Calculated properties

WCu (space group #194), on the lattice of NbCu | TM | density of states within about 0.2 eV of the Fermi level 1.345 states/eV per atom | mean Fermi velocity 2.493 10⁵ m/s
LaAu2Cd (space group #225) | DFT (r2SCAN) | density of states within about 0.2 eV of the Fermi level 0.770 states/eV per atom | mean Fermi velocity 5.606 10⁵ m/s